Relaxed structures from a DFT study of SiMe3(NMe2) adsorbed on α-cristobalite SiO2(101) with 4.9 OCH3 per nm²

They can include metastable forms and reference structures, such as a clean host or a free molecule. Learned potentials proposed many of the starting structures, and made any amorphous part.

A slab (C13H47NO64Si33), relaxed in r2SCAN+rVV10 with the first 40 atoms held:
158
Lattice="12.8567 0 0 -2.0524 12.6918 0 0 0 31" pbc="T T F"
H 7.08 2.814 5
H 3.353 5.987 5
H -0.375 9.16 5
H 8.755 12.333 5
H 1.73 0.184 5.474
H 10.859 3.357 5.474
H 7.132 6.53 5.474
H 3.405 9.703 5.474
O 5.86 1.102 6.332
O 2.133 4.275 6.332
O 11.262 7.448 6.332
O 7.535 10.621 6.332
Si 6.589 2.542 6.355
Si 2.862 5.715 6.355
Si -0.866 8.888 6.355
Si 8.264 12.061 6.355
Si 2.254 0.294 6.843
O 9.267 0.518 6.773
Si 11.383 3.467 6.843
O 5.539 3.691 6.773
Si 7.656 6.64 6.843
O 1.812 6.864 6.773
Si 3.929 9.813 6.843
O 10.941 10.037 6.773
O 0 2.816 6.898
O 9.129 5.989 6.898
O 5.402 9.162 6.898
O 1.675 12.335 6.898
Si 5.232 0.017 7.345
O 2.383 1.84 7.29
Si 1.505 3.19 7.345
O 11.512 5.013 7.29
Si 10.634 6.363 7.345
O 7.785 8.186 7.29
Si 6.907 9.536 7.345
O 4.058 11.358 7.29
O 7.806 2.577 7.414
O 4.078 5.75 7.414
O 0.351 8.923 7.414
O 9.48 12.096 7.414
Si 9.106 1.719 7.848
Si 5.377 4.893 7.838
Si 1.65 8.064 7.844
Si 10.775 11.236 7.842
O 10.408 2.675 7.864
O 6.678 5.849 7.864
O 2.951 9.023 7.865
O -0.775 12.189 7.867
O 5.25 0.625 8.844
O 1.546 3.821 8.834
O 10.666 7.011 8.827
O 6.934 10.182 8.825
O 8.927 1.136 9.344
O 5.182 4.277 9.313
O 1.472 7.451 9.324
O 10.549 10.63 9.319
O 0.231 2.134 10.321
Si 0.988 3.562 10.325
O 9.334 5.312 10.273
Si 10.097 6.736 10.311
O 5.585 8.54 10.334
Si 6.377 9.946 10.32
Si 4.71 0.422 10.352
O 1.885 11.7 10.44
O 3.699 1.619 10.729
O -0.048 4.731 10.728
O 9.073 7.902 10.745
O 5.37 11.135 10.73
Si 9.538 1.312 10.832
Si 5.809 4.483 10.785
Si 2.08 7.631 10.811
O -0.2 10.109 10.825
Si -1.668 10.78 10.793
O 11.004 0.645 10.936
O 7.263 3.791 10.891
O 3.551 6.977 10.929
O 5.984 6.05 11.13
O 9.672 2.87 11.243
O 2.209 9.193 11.199
O -1.512 12.337 11.198
Si 12.533 1.004 11.327
Si 8.772 4.211 11.312
Si 5.073 7.371 11.318
Si 1.284 10.512 11.339
O 5.938 0.487 11.4
O 2.189 3.612 11.404
O 11.314 6.762 11.377
O 7.606 9.975 11.368
Si 3.519 2.796 11.826
O 4.793 3.796 11.832
Si -0.231 5.927 11.803
O 1.081 6.877 11.832
Si 8.885 9.102 11.818
O 10.222 10.025 11.846
Si 5.179 12.313 11.826
O 8.549 0.563 11.866
O -0.176 1.581 12.835
O 8.836 4.876 12.782
O 5.211 7.896 12.843
O 1.241 10.986 12.89
O 3.356 2.217 13.313
O -0.498 5.393 13.307
O 8.556 8.573 13.307
O 4.892 11.762 13.316
H 10.071 7.146 13.556
H 6.412 2.032 13.715
H 6.537 6.52 13.68
H -0.063 9.552 13.67
H 6.028 10.064 13.711
H 1.008 0.186 13.821
H 0.683 3.742 13.756
C 5.644 7.096 13.937
C 0.899 10.027 13.89
C 0.089 0.761 13.966
H 8.899 3.153 13.965
C 9.147 4.217 14.006
H 1.449 5.323 14.05
H 1.669 9.253 13.961
C 0.509 4.765 14.097
C 9.457 7.838 14.134
C 5.863 11.07 14.099
H 6.814 11.611 14.11
H 12.116 0.074 14.158
H 10.213 4.332 14.215
H 6.08 3.678 14.259
H 4.849 6.414 14.254
C 5.961 2.623 14.516
H 10.108 8.529 14.678
H 2.475 12.412 14.679
H 0.211 1.417 14.829
Si 4.173 2.148 14.751
H 8.563 4.691 14.795
H 8.86 7.263 14.844
H 5.891 7.767 14.761
H 0.83 10.548 14.843
H 0.159 4.75 15.13
H 5.478 11.007 15.117
C 4.054 0.408 15.384
H 6.529 2.425 15.43
H 3.011 0.108 15.505
H 3.402 4.366 15.554
C 3.326 3.337 15.915
H 2.264 3.095 16.012
H 4.55 0.308 16.353
H 6.069 4.59 16.69
H 5.486 6.26 16.729
H 3.766 3.302 16.915
N 7.556 6.038 16.934
H 7.038 8.063 17.002
H 8.378 4.122 17.087
C 6.203 5.563 17.164
H 9.535 5.45 17.267
H 8.75 7.718 17.286
C 8.523 5.119 17.506
C 7.734 7.371 17.48
H 5.971 5.461 18.241
H 8.433 5.046 18.606
H 7.56 7.404 18.572

A slab (C8H32O64Si32), relaxed in r2SCAN+rVV10 with the first 40 atoms held:
136
Lattice="12.8567 0 0 -2.0524 12.6918 0 0 0 27" pbc="T T F"
H 7.08 2.814 5
H 3.353 5.987 5
H -0.375 9.16 5
H 8.755 12.333 5
H 1.73 0.184 5.474
H 10.859 3.357 5.474
H 7.132 6.53 5.474
H 3.405 9.703 5.474
O 5.86 1.102 6.332
O 2.133 4.275 6.332
O 11.262 7.448 6.332
O 7.535 10.621 6.332
Si 6.589 2.542 6.355
Si 2.862 5.715 6.355
Si -0.866 8.888 6.355
Si 8.264 12.061 6.355
Si 2.254 0.294 6.843
O 9.267 0.518 6.773
Si 11.383 3.467 6.843
O 5.539 3.691 6.773
Si 7.656 6.64 6.843
O 1.812 6.864 6.773
Si 3.929 9.813 6.843
O 10.941 10.037 6.773
O 0 2.816 6.898
O 9.129 5.989 6.898
O 5.402 9.162 6.898
O 1.675 12.335 6.898
Si 5.232 0.017 7.345
O 2.383 1.84 7.29
Si 1.505 3.19 7.345
O 11.512 5.013 7.29
Si 10.634 6.363 7.345
O 7.785 8.186 7.29
Si 6.907 9.536 7.345
O 4.058 11.358 7.29
O 7.806 2.577 7.414
O 4.078 5.75 7.414
O 0.351 8.923 7.414
O 9.48 12.096 7.414
Si 9.101 1.718 7.841
Si 5.377 4.892 7.841
Si 1.649 8.063 7.843
Si 10.78 11.238 7.847
O 10.408 2.67 7.867
O 6.679 5.848 7.864
O 2.951 9.02 7.865
O -0.776 12.195 7.865
O 5.248 0.649 8.836
O 1.543 3.815 8.838
O 10.668 7.004 8.828
O 6.945 10.176 8.828
O 8.874 1.116 9.319
O 5.189 4.283 9.32
O 1.456 7.441 9.319
O 10.599 10.645 9.337
Si 4.71 0.392 10.338
O 0.259 2.119 10.341
Si 1.008 3.552 10.337
O 9.372 5.297 10.304
Si 10.119 6.729 10.319
O 5.602 8.498 10.299
Si 6.381 9.912 10.316
O 1.891 11.662 10.343
O 9.081 7.886 10.745
O 5.361 11.086 10.733
O 10.983 0.592 10.818
Si 9.517 1.269 10.791
O 3.686 1.559 10.779
Si 5.823 4.467 10.794
O -0.032 4.711 10.758
Si 2.087 7.606 10.797
Si -1.652 10.796 10.829
O 7.285 3.787 10.878
O 3.555 6.94 10.882
O -0.178 10.148 10.927
O 9.681 2.821 11.207
O 5.985 6.03 11.169
O 2.234 9.168 11.176
Si 12.472 1.002 11.3
Si 8.798 4.172 11.306
Si 5.066 7.352 11.297
Si 1.349 10.51 11.333
O -1.538 12.351 11.264
O 5.94 0.436 11.384
O 2.219 3.591 11.404
O 11.342 6.773 11.373
O 7.596 9.936 11.38
O 8.558 0.514 11.847
Si 3.547 2.772 11.849
O 4.83 3.75 11.836
Si -0.22 5.922 11.819
O 1.103 6.859 11.837
Si 8.893 9.085 11.819
O 10.215 10.023 11.843
Si 5.177 12.271 11.823
O 12.444 1.622 12.801
O 8.889 4.771 12.808
O 5.156 7.929 12.809
O 1.474 11.048 12.852
H 2.226 0.605 13.142
O -0.509 5.404 13.322
O 8.61 8.553 13.318
O 4.904 11.72 13.314
O 3.458 2.281 13.379
H 10.858 0.659 13.746
H 9.784 6.88 13.717
H 2.812 9.711 13.72
H 6.048 10.028 13.711
H 0.551 3.673 13.755
H 6.433 6.651 13.836
C 11.919 0.884 13.898
C 2.626 1.263 13.915
H 10.073 3.476 13.915
C 5.451 7.116 13.942
C 9.097 3.965 13.964
H 1.436 5.19 14.05
C 1.905 10.269 13.963
H 10.413 12.638 14.039
H 8.313 3.209 14.065
C 0.458 4.704 14.102
H 4.694 6.337 14.076
C 9.596 7.883 14.103
H 10.535 8.444 14.113
C 5.881 11.036 14.094
H 6.832 11.577 14.096
H 1.12 9.573 14.273
H 1.798 1.719 14.462
H 3.225 0.661 14.599
H 12.024 1.495 14.795
H 9.071 4.622 14.833
H 5.455 7.764 14.819
H 2.123 10.954 14.781
H 0.114 4.709 15.137
H 9.213 7.814 15.122
H 5.505 10.979 15.116
